monoclinic ZrO₂ [P2₁/c], tantalum-chlorine pair (Ta_Zr–Cl_O), charge 0, spin 1, on the O site with 3 Zr at a mean 2.09 Å, about C1 symmetry, nucleus: Zr with 7 O at 2.05 to 2.28 Å, 3.19 Å from the atom with the most spin | DD-PBE0 on HSE06 geometries (remark: hardly checked against measurements for such a metal; the isotropic part is numerically unsure by about 3 MHz; the isotropic part lacks core polarization) | ⁹¹Zr isotropic hyperfine coupling constant 3.98 MHz